Computed values

r²SCAN with a full core hole run on a-InGaZnO (In:Ga:Zn = 4:1:1), O atom (neighbours Ga at 1.88 Å (which has 4 O), In at 2.20 Å (5 O), In at 2.22 Å (6 O), In at 2.32 Å (6 O)), defect-free, melt-quenched sample 7, broadened by 1 eV, energy scale aligned to the experimental peak of ZnO (remark: not checked against measurements; a learned potential made the glass) finished: peak cross-section of the O K-edge absorption (1st of 3 peaks) = 1.27 Mb, peak cross-section of the O K-edge absorption (2nd of 3 peaks) = 0.90 Mb, peak cross-section of the O K-edge absorption (3rd of 3 peaks) = 0.69 Mb
LAK with a full core hole on r²SCAN geometries run on amorphous InGaZnO4 generated with a cooling rate of 270 K/ps, O atom (neighbours Ga at 1.91 Å (which has 4 O), In at 2.17 Å (6 O), In at 2.20 Å (5 O), In at 2.27 Å (6 O)), defect-free, melt-quenched sample 6, broadened by 1 eV, energy scale aligned to the experimental peak of ZnO (remark: not checked against measurements; a learned potential made the glass) finished: peak cross-section of the O K-edge absorption (1st of 4 peaks) = 1.36 Mb, peak cross-section of the O K-edge absorption (2nd of 4 peaks) = 0.54 Mb, peak cross-section of the O K-edge absorption (3rd of 4 peaks) = 0.83 Mb, peak cross-section of the O K-edge absorption (4th of 4 peaks) = 0.69 Mb
r²SCAN with half a core hole run on a-InGaZnO (In:Ga:Zn = 10:1:1), O atom (neighbours In at 2.14 Å (which has 5 O), In at 2.15 Å (5 O), In at 2.26 Å (6 O), In at 2.40 Å (5 O); 2.37 Å from the defect) at an O vacancy (charge +2; the missing O was bonded to 4 In; nearest metals In at 2.1 Å, In at 2.2 Å, In at 2.5 Å, In at 2.6 Å and Zn at 3.4 Å), broadened by 1 eV, energy scale aligned to the experimental peak of ZnO (remark: not checked against measurements; a learned potential made the glass) finished: peak cross-section of the O K-edge absorption (1st of 3 peaks) = 1.14 Mb, peak cross-section of the O K-edge absorption (2nd of 3 peaks) = 0.89 Mb, peak cross-section of the O K-edge absorption (3rd of 3 peaks) = 0.45 Mb
r²SCAN with half a core hole run on amorphous In-Zn oxide (In:Zn = 5:1), O atom (neighbours In at 2.07 Å (which has 5 O), In at 2.10 Å (6 O), In at 2.20 Å (6 O)), defect-free, quenched sample 2, rearranged to a lower form, 1 eV broadening, energy scale calibrated to ZnO's measured peak (remark: not checked against measurements; a learned potential made the glass) finished: peak cross-section of the O K-edge absorption (1st of 4 peaks) = 0.96 Mb, peak cross-section of the O K-edge absorption (2nd of 4 peaks) = 0.80 Mb, peak cross-section of the O K-edge absorption (3rd of 4 peaks) = 1.02 Mb, peak cross-section of the O K-edge absorption (4th of 4 peaks) = 0.48 Mb
r²SCAN with half a core hole run on amorphous In-Ga oxide (In:Ga = 1:5), O atom (neighbours Ga at 1.82 Å (which has 4 O), Ga at 1.92 Å (5 O), Ga at 2.02 Å (5 O)), defect-free, quenched sample 8, 1 eV broadening, energy scale calibrated to ZnO's measured peak (remark: not checked against measurements; a learned potential made the glass) finished: peak cross-section of the O K-edge absorption (1st of 3 peaks) = 1.13 Mb, peak cross-section of the O K-edge absorption (2nd of 3 peaks) = 0.85 Mb, peak cross-section of the O K-edge absorption (3rd of 3 peaks) = 0.51 Mb
r²SCAN with a full core hole run on non-crystalline In-Ga oxide of metal composition In:Ga = 2:1, O atom (neighbours Ga at 1.90 Å (which has 6 O), Ga at 1.93 Å (5 O), In at 2.06 Å (6 O)), defect-free, melt-quenched sample 2, broadened by 1 eV, energy scale aligned to the experimental peak of ZnO (remark: not checked against measurements; a learned potential made the glass) finished: peak cross-section of the O K-edge absorption (1st of 3 peaks) = 0.99 Mb, peak cross-section of the O K-edge absorption (2nd of 3 peaks) = 0.79 Mb, peak cross-section of the O K-edge absorption (3rd of 3 peaks) = 0.87 Mb
r²SCAN with a full core hole run on a-Ga2O3, O atom (neighbours Ga at 1.80 Å (which has 4 O), Ga at 1.87 Å (4 O), Ga at 2.13 Å (6 O)), defect-free, melt-quenched sample 8, broadened by 1 eV, energy scale aligned to the experimental peak of ZnO (remark: not checked against measurements; a learned potential made the glass) finished: peak cross-section of the O K-edge absorption (1st of 2 peaks) = 0.87 Mb, peak cross-section of the O K-edge absorption (2nd of 2 peaks) = 1.03 Mb
LAK with a full core hole on r²SCAN geometries run on a-InGaZnO (In:Ga:Zn = 1:3:2), O atom (neighbours Ga at 1.82 Å (which has 4 O), Ga at 1.92 Å (4 O), Zn at 1.99 Å (4 O)), defect-free, melt-quenched sample 5, broadened by 1 eV, energy scale aligned to the experimental peak of ZnO (remark: not checked against measurements; a learned potential made the glass) finished: peak cross-section of the O K-edge absorption (1st of 3 peaks) = 1.06 Mb, peak cross-section of the O K-edge absorption (2nd of 3 peaks) = 0.83 Mb, peak cross-section of the O K-edge absorption (3rd of 3 peaks) = 0.55 Mb
LAK with a full core hole on r²SCAN geometries run on non-crystalline Ga-Zn oxide of metal composition Ga:Zn = 5:1, O atom (neighbours Ga at 1.86 Å (which has 4 O), Ga at 1.90 Å (5 O), Ga at 2.13 Å (5 O), Zn at 2.15 Å (3 O); 3.45 Å from the defect) at an O vacancy (charge 0; the missing O was bonded to 2 Ga and 1 Zn; nearest metals Zn at 1.6 Å, Ga at 1.7 Å, Ga at 1.7 Å, Ga at 3.2 Å and Ga at 3.7 Å), broadened by 1 eV, energy scale aligned to the experimental peak of ZnO (remark: not checked against measurements; a learned potential made the glass) finished: peak cross-section of the O K-edge absorption (1st of 2 peaks) = 1.17 Mb, peak cross-section of the O K-edge absorption (2nd of 2 peaks) = 0.82 Mb
LAK with a full core hole on r²SCAN geometries run on a-InGaZnO (In:Ga:Zn = 1:1:2), O atom (neighbours Ga at 1.81 Å (which has 4 O), Zn at 1.96 Å (4 O), In at 2.02 Å (5 O)), defect-free, melt-quenched sample 8, broadened by 1 eV, energy scale aligned to the experimental peak of ZnO (remark: not checked against measurements; a learned potential made the glass) finished: peak cross-section of the O K-edge absorption (the only peak) = 1.08 Mb
r²SCAN with half a core hole run on a-InGaZnO (In:Ga:Zn = 2:1:2), O atom (neighbours Ga at 1.87 Å (which has 4 O), In at 2.08 Å (5 O), In at 2.19 Å (6 O); 3.76 Å from the defect) at an O vacancy (charge 0; the missing O was bonded to 2 In, 1 Ga and 1 Zn; nearest metals Zn at 1.5 Å, Ga at 1.6 Å, In at 2.7 Å, In at 2.7 Å and Zn at 3.2 Å), broadened by 1 eV, energy scale aligned to the experimental peak of ZnO (remark: not checked against measurements; a learned potential made the glass) finished: peak cross-section of the O K-edge absorption (1st of 3 peaks) = 1.01 Mb, peak cross-section of the O K-edge absorption (2nd of 3 peaks) = 1.02 Mb, peak cross-section of the O K-edge absorption (3rd of 3 peaks) = 0.50 Mb
r²SCAN with a full core hole run on amorphous In-Zn oxide (In:Zn = 2:1), O atom (of a hydroxyl; neighbours Zn at 2.02 Å (which has 4 O), Zn at 2.13 Å (5 O), In at 2.24 Å (6 O); H at 0.982 Å; 0.98 Å from the defect) at interstitial H (charge +1; as a hydroxyl; nearest metals Zn at 2.3 Å, In at 2.6 Å, In at 2.6 Å, Zn at 2.6 Å and In at 2.9 Å), 1 eV broadening, energy scale calibrated to ZnO's measured peak (remark: not checked against measurements; a learned potential made the glass) finished: peak cross-section of the O K-edge absorption (1st of 2 peaks) = 1.42 Mb, peak cross-section of the O K-edge absorption (2nd of 2 peaks) = 0.91 Mb
LAK with a full core hole on r²SCAN geometries run on non-crystalline Ga-Zn oxide of metal composition Ga:Zn = 2:1, O atom (of a hydroxyl; neighbours Ga at 1.88 Å (which has 4 O), Zn at 2.02 Å (4 O); H at 0.980 Å; 0.98 Å from the defect) at interstitial H (charge +1; as a hydroxyl; nearest metals Ga at 2.4 Å, Zn at 2.4 Å, Ga at 2.6 Å, Ga at 3.1 Å and Ga at 3.3 Å), broadened by 1 eV, energy scale aligned to the experimental peak of ZnO (remark: not checked against measurements; a learned potential made the glass) finished: peak cross-section of the O K-edge absorption (1st of 4 peaks) = 1.05 Mb, peak cross-section of the O K-edge absorption (2nd of 4 peaks) = 1.24 Mb, peak cross-section of the O K-edge absorption (3rd of 4 peaks) = 0.92 Mb, peak cross-section of the O K-edge absorption (4th of 4 peaks) = 0.48 Mb
LAK with a full core hole on r²SCAN geometries run on non-crystalline In-Zn oxide of metal composition In:Zn = 1:1, O atom (neighbours Zn at 2.02 Å (which has 5 O), In at 2.17 Å (5 O), In at 2.18 Å (5 O), Zn at 2.29 Å (4 O); 2.66 Å from the defect) at an O vacancy (charge 0; the missing O was bonded to 2 In and 2 Zn; nearest metals In at 1.7 Å, In at 2.0 Å, Zn at 2.1 Å, Zn at 2.5 Å and In at 3.6 Å), broadened by 1 eV, energy scale aligned to the experimental peak of ZnO (remark: not checked against measurements; a learned potential made the glass) finished: peak cross-section of the O K-edge absorption (1st of 2 peaks) = 0.96 Mb, peak cross-section of the O K-edge absorption (2nd of 2 peaks) = 0.75 Mb